Simulation summary

r²SCAN+rVV10 predicts that C₈H₈N₂Br₂ in C2/m, no. 12 has a mean Bader charge on carbon atoms of 0.28 e, a mean Bader charge on hydrogen atoms of 0.06 e, a mean Bader charge on nitrogen atoms of -1.27 e and a mean Bader charge on bromine atoms of -0.11 e.
r²SCAN gives Ag4 Cu1 Zn5 in P4/mmm, no. 123 an unscreened Drude ħω_p of 9.00 eV, a minimum Drude plasma frequency over polarization directions of 8.57 eV, a lowest plasmon frequency of 10.54 eV, a negative of the ratio of the real to the imaginary part of the permittivity at 633 nm of 1.9, a solar absorptance of an opaque sample of 17 % and a VLT (10 nm film) of 38 %.
r²SCAN+rVV10 predicts that Cr1 S1 Se1 in P6̄m2, no. 187 has a per-atom electron population of the occupied Cr(3d) states of 5.0, a VBM-referenced center of mass of the occupied Cr 3d partial DOS of -2.38 eV, a per-atom electron population of the occupied Se(4p) states of 4.3, a VBM-referenced center of mass of the occupied Se 4p partial DOS of -2.95 eV, a per-atom electron population of the occupied S(3p) states of 4.4 and a VBM-referenced center of mass of the occupied S 3p partial DOS of -3.42 eV.
r²SCAN gives Ba2 O6 Pr1 Sb1 in Fm3̄m, no. 225 an E(VB) − E(VB−1) of 0.00 eV.
r²SCAN gives Fe1 P1 W1 in P2₁/m, no. 11 a per-atom electron population of the occupied W(5d) states of 5.2, a W 5d-band center vs. E_F (occupied states) of -3.52 eV, a per-atom electron population of the occupied Fe(3d) states of 7.0, a Fe 3d-band center vs. E_F (occupied states) of -2.17 eV, a per-atom electron population of the occupied P(3p) states of 3.5 and a P 3p-band center vs. E_F (occupied states) of -6.15 eV.
r²SCAN+rVV10 shifted to the HSE06 gap predicts that diindium triselenide in C2/m, no. 12 has a long-wavelength refractive index of 3.03, an ion-clamped dielectric constant of 9.21, a refractive index at a wavelength of 589 nm of 3.39, a birefringence Δn at long wavelengths of 0.082, a birefringence at 589 nm of 0.232 and an E_onset (direct absorption, α = 1/μm) of 1.21 eV. When In2Se3 (phase not stated) is measured, the electronic permittivity is 9.53.
r²SCAN+rVV10 shifted to the HSE06 gap predicts that Ba3InSe4Br in I4/mcm has a long-wavelength refractive index of 2.30, an ion-clamped dielectric constant of 5.30, a refractive index at a wavelength of 589 nm of 2.42, a birefringence Δn at long wavelengths of 0.052, a birefringence at 589 nm of 0.070 and a constringence of 14.
r²SCAN+rVV10 predicts that B2 uranium antimonide has a mean Bader charge on uranium atoms of 1.13 e and a mean Bader charge on antimony atoms of -1.13 e.